DFT results

PET-OMat-S (machine-learned potential) gives AuNi2Zn (I-4m2) an elastic constant C44 of 59.80 GPa, a ν_VRH of 0.370, a polycrystalline longitudinal sound velocity of 4.229 km s⁻¹, a transverse acoustic velocity vT in polycrystalline form of 1.923 km s⁻¹ and a Debye temperature (elastic) of 273.0 K.
DFT (PBEsol) gives NbCoNiAl intermetallic (F-43m, cubic) (+1% axial strain in the [111] direction) a net magnetic moment μ of 0.18 μ_B/atom.
HSE06 hybrid DFT predicts that ZnBiS2I (C2/m, monoclinic) has a mass density of 6.123 g/cc, a mean nearest-neighbor separation of 2.562 Å, a lattice parameter a of 13.10 Å, a b-axis lattice constant of 4.007 Å, a lattice parameter c of 9.628 Å and a β (conventional cell) of 92.24 degrees.
optPBE-vdW predicts that zirconium silicide (ZrSi) (Fm-3m, cubic) has a DOS near EF (about ±0.2 eV) of 0.251 states/eV per atom, a mean carrier speed at the Fermi energy of 4.364 10⁵ m/s and a relative energy vs. the Cmcm polymorph of 184.8 meV per atom.
HISS predicts that InPS3Se (P1, triclinic) (under uniaxial strain of +3% in the [001] direction, other dimensions fixed) has a calculated lowest direct band-gap energy E_dir of 3.764 eV.
rev-vdW-DF2 predicts that potassium copper chloride (KCuCl2) (I-42d, tetragonal) (remark: doubtful: it relaxed to a cell whose proportions differ from the given one's by over 8%) has a V/N of 23.9 Å3/atom.
r2SCAN meta-GGA predicts that ruthenium boride (RuB) (I4_1md, tetragonal) has a V/N of 10.1 Å3/atom.
r²SCAN+D3(BJ) predicts that scandium copper oxide (ScCuO2) (P-42_1m, tetragonal) (remark: without LO-TO splitting) has a highest phonon wavenumber at q = 0 (without LO–TO splitting) of 542 cm⁻¹.
DFT (PBEsol) predicts that Sr2AsCl (R-3m) (remark: doubtful) has a static dielectric constant of 14.7.
HSE06+D3 predicts that F (P6_3/m, hexagonal) (under 1 GPa) (remark: doubtful: the pseudopotential, basis or grid may have caused an error) has a lattice parameter a of 8.419 Å, a lattice parameter c of 3.001 Å, a mass density of 2.055 g/cc and a (V − V0)/V0 of -12.50 %. When F2 (solid) at ambient pressure is measured, the density is 1.9 g/cm³.
DFT-LDA gives strontium zirconium lead oxide (Sr2ZrPbO6) (P2_1/c, monoclinic) (remark: doubtful) a hole effective mass (harmonic mean over directions) of 1.917 m₀.
vdW-DF-cx predicts that BaZn2GaSn intermetallic (I4mm, tetragonal) has a V/N of 23.2 Å3/atom.
DFT (PBEsol) gives nickel tantalum oxide (NiTaO4) (F222, orthorhombic) (constrained to the FeTaO4 lattice) a calculated energy gap of 0.00 eV.
PBEsol+DMFT gives MnRuNiAl (F-43m) (+1.5% uniaxial strain along [001]) a largest paramagnetic-state d-shell local moment at long times of 3.398 μB and a max. instantaneous d moment of 3.599 μB.
r2SCAN meta-GGA gives Ta2CO (P3m1, trigonal) a room-temperature resistivity of 57.6 micro-ohm cm.
MS-PBEl predicts that SrGa2B2O7 (R32, rhombohedral) (remark: doubtful: it includes the strain energy of another functional's geometry) has a heat of formation of -2.31 eV atom⁻¹.
revTPSS gives Cd2PbSSeTe (I4mm, tetragonal) a DOS near EF (about ±0.2 eV) of 0.229 states/eV per atom.
DFT (PBEsol) gives Ta3C2S (P6_3/mmc, hexagonal) (remark: without LO-TO splitting) a highest phonon wavenumber at q = 0 (without LO–TO splitting) of 662 cm⁻¹.
DFT (PBEsol) predicts that Ru2CuAl3 intermetallic (P4/mmm, tetragonal) (remark: doubtful) has a λep of 0.201.
SevenNet-l3i5 (machine-learned potential) predicts that scandium indium yttrium nitride (Sc3In2YN6) (Amm2, orthorhombic) has a V/N of 12.6 Å3/atom.
HSE06 hybrid DFT predicts that TaNi2 intermetallic (Fd-3m, cubic) has a minimum optical phonon frequency ω_min at the Γ point (imaginary modes negative) of 72.79 cm⁻¹.
HSE06 hybrid DFT predicts that GaAlNSb (P3m1, trigonal) has a DOS near EF (about ±0.2 eV) of 0.195 states/eV per atom.
RPA@r²SCAN predicts that niobium vanadium carbide (NbV3C4) (Pm-3m, cubic) (remark: doubtful: it includes the strain energy of another functional's geometry) has a heat of formation of -0.46 eV atom⁻¹.
SevenNet-l3i5 (machine-learned potential) predicts that rubidium cesium cadmium arsenide (RbCsCd2As2) (P-3m1, trigonal) has a heat of formation of -0.42 eV atom⁻¹.
HSE06 hybrid DFT gives Pb4ZnS5 (R-3m) a calculated energy gap of 0.65 eV.
vdW-DF-cx predicts that copper zinc bromide (Cu2ZnBr4) (I-42m, tetragonal) has an elastic constant C13 of 22.41 GPa, an elastic constant C33 of 31.58 GPa, an elastic constant C44 of 11.61 GPa, a ν_VRH of 0.350, a polycrystalline longitudinal sound velocity of 2.754 km s⁻¹ and a transverse acoustic velocity vT in polycrystalline form of 1.323 km s⁻¹.
MACE-MPA-0 (machine-learned potential) predicts that Na2MgSiSe4 (I-42m, tetragonal) (remark: without LO-TO splitting) has a highest phonon wavenumber at q = 0 (without LO–TO splitting) of 394 cm⁻¹.
N12 gives potassium sodium gold sulfide (KNa2AuS2) (Pnnm, orthorhombic) a minimum optical phonon frequency ω_min at the Γ point (imaginary modes negative) of 25.43 cm⁻¹.
vdW-DF2 gives Mg2Sc2MoWO8 (C2/m, monoclinic) (+1.5% axial strain in the [010] direction) (remark: not the ground state; doubtful: the run may have ended in a false, metastable or unconverged electronic or spin state) a net magnetic moment μ of 0.00 μ_B/atom.
vdW-DF-cx predicts that RaAg2Cl6 (Immm) has a V/N of 26.5 Å3/atom.
r²SCAN-L predicts that YAuAgAl intermetallic (F-43m, cubic) has a V/N of 19.7 Å3/atom.
HSE06 hybrid DFT predicts that LiTiRhPb (F-43m) (+0.5% uniaxial strain along [001]) has a calculated energy gap of 1.44 eV.